Simulation summary

alpha-B (R-3m) was studied in DFT-PBE (remark: doubtful), where its electron effective mass equals 0.81 electron masses. Measurements on B (β-rhombohedral, R-3m) find an electron mass of 4.5 m_e.